Crystal	Space group	Method	Remark	Energy of formation [eV per atom]
As2 Co2 Fe1 Mn1	Pmc2₁, #26	rMS-RPBEl	doubtful: it includes the strain energy of another functional's geometry	-0.3
B1 Pt2 Rh1	Pmmn, #59	r2SCAN	-	-0.2
In6NSb3As2	Cm	PBEsol	-	0.0
Al2 Nb1 Rh1	P4/mmm, #123	OFR2	doubtful: it includes the strain energy of another functional's geometry	-0.7